First-principles data

sinoite (disilicon dinitride oxide), H_i, charge 0, spin 1/2, about Cs symmetry, nucleus: N with 3 Si at 1.72 to 1.73 Å, 2.92 Å from the atom with the most spin, mean of 2 alike by r2SCAN on HSE06 geometries (remark: this charge is never the stable one; in a test radical the isotropic part was over 25% off the all-electron value) => a_iso(¹⁴N) 0.40 MHz, dipolar hyperfine coupling T of ¹⁴N (A∥ = A_iso + 2T) 0.53 MHz
SiO2 layer on the (110) surface of silicon, Si atom (bonded to 3 Si at 2.35 to 2.37 Å; 0.0 Å from the defect's centre; 0.6 Å into the Si from the interface) at a Si dangling bond (backed by three Si, a centre of the Pb family) (charge -1; 0.6 Å into the Si from the interface) in a stack by HSE06 ΔSCF (remark: atoms' shifts narrowly missed their lab check; one small model of the interface; the frozen core made Si's shifts 12% too large in test molecules) => Si 2p core-level shift relative to the same atom in the defect-free structure -1.57 eV
gas-phase reaction In(NCO)⁺ → In + NCO⁺ by ωB97M-V//ωB97X-D3(BJ) (remark: not checked against measurements) => dissociation energy (T = 0 K) 6.50 eV
transition state (TS) of the reaction SiCl3(CH2CH2CH3)(g) + Si(NH2)(OSiH3)3(g) → Si(OSiH3)3(NHSiCl2(CH2CH2CH3))(g) + HCl(g), singlet path; second reactant: a molecular model of an amino group on oxide; surface modeled: silicon oxynitride by ωB97X-D3(BJ) => magnitude of the imaginary wavenumber 77 cm-1, d(Cl–Si) of the additional bond between the reactants 3.05 Å, MBO(Cl–Si) for the additional bond between reactants 1 and 2 0.18, sum of Hirshfeld charges on the atoms of the first reactant -0.15 e
MgSiO3 glass, reaction Si-O + H2O → Si-OH + H-O of one molecule with one Si-O bond, at one 1.61 Å bond picked as typical, with the attacked Si bonded to 4 O, and the leaving O to 1 Si and 3 Mg at angles of 82°, 99° and 113° to the bond by rev-vdW-DF2 on r2SCAN+rVV10 geometries (remark: barely checked against measurements; a learned potential made the glass; other bonds change too; probably about 0.2 eV too low, to judge by coupled cluster on molecules; the search is unsure in glasses with a metal; the attacked bond doesn't fully break) => E_TS (vs. free gas + empty glass) 1.51 eV
BaPt2Cd4 in P4_2/mnm, r2SCAN structure by r2SCAN with spin–orbit coupling => areal ballistic conductance for transport normal to the (001) plane 0.465 ×10¹⁵ S/m², areal ballistic conductance for transport normal to the (100) plane 0.328 ×10¹⁵ S/m², areal ballistic conductance for transport normal to the (110) plane 0.339 ×10¹⁵ S/m², areal ballistic conductance for transport normal to the (101) plane 0.462 ×10¹⁵ S/m², areal ballistic conductance for transport normal to the (111) plane 0.452 ×10¹⁵ S/m²
single Ti atom on free-standing graphene with a single C vacancy (biaxial tension, 4%) by r2SCAN+rVV10 (remark: this method missed its lab check; the saddle is unconfirmed) => saddle-point energy for passing through, measured from the free-atom limit -5.80 eV, transition-state energy for passing through the sheet, relative to bulk Ti -0.93 eV, energy at the top of the pass-through path measured from the adatom state on the pristine monolayer -3.85 eV
rhombohedral barium metatitanate in R3m, B_O, with the pure elements as reservoirs by r2SCAN with HSE06 band edges (remark: an unsure finite-size correction; not checked against measurements) => defect formation energy E^f for a mid-gap Fermi level 0.71 eV, energetically most favorable charge state, Fermi level halfway between VBM and CBM 5 e
reaction CCHCHCCHCHC* + O* → CCHCHCCHCC* + OH* on the Rh(211) surface by optB88-vdW//rev-vdW-DF2 (remark: the same calculation in rev-vdW-DF2 missed its lab check) => activation energy relative to the separately adsorbed reactants 1.45 eV
Al substituting for Ti at the coincidence interface of C54 TiSi2(001) with Ta-terminated WC-type TaN(0001), one solute atom per 1.38 nm², matched at 7:19 surface cells, rotated by 4.2°, TaN strained by -1.2% and -1.8%, with a the shortest axis and c the longest by PBEsol (remark: the same calculation in r2SCAN missed its lab check; an idealized interface, with no sites tried inside the TaN; the conductor would break within itself first) => Rice-Wang ΔW_sep per solute, solute retained on the cleaved TaN surface (< 0 embrittling) 0.09 eV
H interstitial in amorphous In-Zn-O (In:Zn = 1:1), mean over samples, Fermi level at the conduction band minimum, against ½H2 by HSE06 (remark: a learned potential made the glass; the activation energy is too high, to judge by measurements) => ΔE_f(min) + ΔE_m(long-range) for charge state +1 -0.13 eV
C6H6 overlayer on tetragonal WSi2(112) with Si termination, 1.24 nm² cell by rev-vdW-DF2 => work function at an adsorbate density of 0.8 nm⁻² 4.27 eV, average QTAIM (Bader) charge per adsorbate at 0.8 nm⁻² -1.01 e, work function at an adsorbate density of 1.6 nm⁻² 4.16 eV, average QTAIM (Bader) charge per adsorbate at 1.6 nm⁻² -1.02 e
gas-phase dissociative electron attachment e⁻ + AlH2(NMe3) → AlH(NMe3)⁻ (as loosely held pieces) + H by CCSD(T)//ωB97X-D3(BJ) (remark: not checked against measurements) => thermodynamic threshold (T = 0 K) 2.94 eV
gas-phase abstraction Al(CH3CH(CH3)O)(CH3)2 + OH → Al(CH3C(CH3)O)(CH3)2 + H2O by r2SCAN-D4//ωB97X-D3(BJ) => enthalpy change from reactants to products at 298 K -115.5 kJ mol⁻¹
β-trisilicon tetranitride, Al_i, charge +3 by r2SCAN + T-matrix (remark: not checked against measurements; the defect's scattering is probably a little low; a weak resonance can come from the cell's size; this method makes the pure crystal's conductivity far too high) => frequency of resonant phonon scattering 4.0 THz
gaseous BMe(NH2)2, name: diamino(methyl)borane by binary-encounter-Bethe (BEB) theory on Hartree-Fock orbitals with an ωB97M-V threshold (remark: not checked against measurements) => maximum total ionisation cross section by electron impact 9.87 Å², energy of the electron-impact ionisation cross-section maximum 77 eV